Computed values

Calculations on Ge4Sn3Se2Te5 [R3m] with PET-OMat-S (machine-learned potential) yield a formation energy from the elements of -0.20 eV per atom.

Calculations on TiCo5Pt4 [P4/mmm] with WC (remark: doubtful: it includes the strain energy of another functional's geometry) yield a formation energy from the elements of -0.04 eV per atom.

Calculations on PtPd3Ni2Si3 [Amm2] with PET-OMat-S (machine-learned potential) yield a formation energy from the elements of -0.65 eV per atom.

With DFT-r2SCAN, we obtain for TiTa3Nb2Ru6 [P4mm, tetragonal] a formation energy from the elements of -0.42 eV per atom.

With DFT (LDA), we obtain for Ta2MnAu9 [P4/mmm, tetragonal] (remark: doubtful: it includes the strain energy of another functional's geometry) a formation energy from the elements of 0.21 eV per atom.

Calculations on CaTiIrAl [P4222] with BLYP (remark: doubtful: it includes the strain energy of another functional's geometry) yield a formation energy from the elements of -0.41 eV per atom.

Calculations on ZrSnSi6C4Ge4 [Amm2, orthorhombic] with PET-OMAD-S (machine-learned potential) yield a formation energy from the elements of 0.21 eV per atom.

With DFT-PBEsol, we obtain for MnCoCl3I [P1, triclinic] (remark: not the ground state) a formation energy from the elements of -0.63 eV per atom.

Calculations on KCd2F5 [Immm, orthorhombic] with PBEsol+D3 (remark: doubtful: it includes the strain energy of another functional's geometry) yield a formation energy from the elements of -2.49 eV per atom.

With r²SCAN+SOC, we obtain for Pt2SnSi2 [P63/mmc, hexagonal] a formation energy from the elements of -0.56 eV per atom.

With DFT-PBEsol, we obtain for Fe6CoPt2Rh [P4mm, tetragonal] a formation energy from the elements of -0.06 eV per atom.

Calculations on V6MoFe [Cmmm, orthorhombic] with DFT-PBEsol yield a formation energy from the elements of -0.12 eV per atom.

Calculations on PtCo4Ni3 [P3m1, trigonal] with r²SCAN+rVV10 yield a formation energy from the elements of 0.04 eV per atom.

Calculations on Rb3SbF6 [R3, rhombohedral] with SevenNet-l3i5 (machine-learned potential) yield a formation energy from the elements of -2.68 eV per atom.

With DFT-HSE06, we obtain for Ce2S2Te [I4/mmm, tetragonal] (remark: doubtful: it includes the strain energy of another functional's geometry) a formation energy from the elements of -2.20 eV per atom.

Calculations on C14H4Cl6N4 [P-1, triclinic] with HSE06+D3(BJ) yield a formation energy from the elements of -0.01 eV per atom.

Calculations on GeSiC3 [Imm2] with PET-OMat-S (machine-learned potential) yield a formation energy from the elements of 0.51 eV per atom.

With SCAN, we obtain for CoNi [Pm-3m, cubic] (remark: doubtful: it includes the strain energy of another functional's geometry) a formation energy from the elements of 0.05 eV per atom.

With DFT (LDA), we obtain for CaHgGe [P63/mmc, hexagonal] a formation energy from the elements of -0.56 eV per atom.

Calculations on Nb6WPd [I4/mmm, tetragonal] with DFT-HSE06 yield a formation energy from the elements of -0.08 eV per atom.

Calculations on Ti4Cu3 [I4/mmm, tetragonal] with SOGGA yield a formation energy from the elements of -0.12 eV per atom.

Calculations on Pb3STe2 [P-3m1] with DFT (LDA) (remark: doubtful: it includes the strain energy of another functional's geometry) yield a formation energy from the elements of -0.40 eV per atom.

With LAK, we obtain for V4Mo3Fe [P4/mmm, tetragonal] (remark: doubtful: it includes the strain energy of another functional's geometry) a formation energy from the elements of -0.07 eV per atom.

Calculations on Nb3Pd [Pm-3n, cubic] with DFT (LDA) (remark: doubtful: it includes the strain energy of another functional's geometry) yield a formation energy from the elements of -0.15 eV per atom.